DFT results

Calculations on an aluminum–strontium defect pair (Al(Hf)–Sr(Hf)) in m-HfO2 (charge -3, atom: O with 1 Al at 1.80 Å, 1 Hf at 2.01 Å and 1 Sr at 2.37 Å, 1.8 Å from the defect) with DFT-r2SCAN yield a ground-state q_Bader(O) of -1.44 e and an O Bader charge variation ΔQ with respect to the perfect lattice of -0.15 e.
With r²SCAN on r²SCAN+rVV10 geometries, we obtain for a surface O atom (bonded to Zr, and to Ta of the adsorbate; 0.1 Å below the adsorbate-free surface's top heavy atom) beside intact adsorbed TaCl5 on hydroxyl-covered monoclinic ZrO2(-111) with a bridging OH density of 4.5 × 10¹⁴ cm⁻² (θ = 0.75 nm⁻²) (remark: a bond of the surface opens) a ground-state partial charge on O from Bader analysis of -1.17 e and a Bader charge of O with the core hole (hole charge included) of -0.75 e.